First-principles data

FeGa2Si (space group P63/mmc), -3.6% biaxial strain in the (0001) plane by HSE06 (remark: without LO-TO splitting) => top zone-centre optical mode 463 cm-1
RuRhMoW (space group Pmmm, No. 47) by MACE-MPA-0 (machine-learned potential) (remark: without LO-TO splitting) => top zone-centre optical mode 179 cm-1
RaMgPH (space group P3m1), +1% biaxial strain in the (0001) plane by PET-MAD-S 1.6+D3(BJ) (machine-learned potential) (remark: without LO-TO splitting) => top zone-centre optical mode 1026 cm-1
ZnPd₃Al₂ (space group P4/mmm, No. 123), lattice fixed to that of Mg₂Pd₃Zn by MACE-MPA-0 (machine-learned potential) (remark: doubtful: it relaxed to a cell whose proportions differ from the given one's by over 8%; without LO-TO splitting) => top zone-centre optical mode 243 cm-1
ordered CdS₀.₂₅Se₀.₇₅ (space group Pmn2₁, No. 31), external pressure of 6 GPa by PET-OMAD-S (machine-learned potential) (remark: without LO-TO splitting) => top zone-centre optical mode 312 cm-1
L12 TiAl3 (space group Pm-3m) by BEEF-vdW (remark: without LO-TO splitting) => top zone-centre optical mode 353 cm-1
GaK₄Br₅ (space group I4, No. 79), (001) plane strained biaxially by +1% by r²SCAN (remark: without LO-TO splitting) => top zone-centre optical mode 128 cm-1
K2HSCl (space group P21/m) by r²SCAN (remark: without LO-TO splitting) => top zone-centre optical mode 2667 cm-1